Computed values

Within DD-r2SCAN, a gallium-site vacancy in cubic GaAs (minimum-energy configuration at every charge state) is found to have a double acceptor level (−/2−) above E_v of 0.51 eV, a pressure derivative of the (-1/-2) level position above the valence-band maximum of -6 meV/GPa and a pressure dependence of the (-1/-2) level depth below E_C, d(E_C − E_T)/dP of 120 meV/GPa.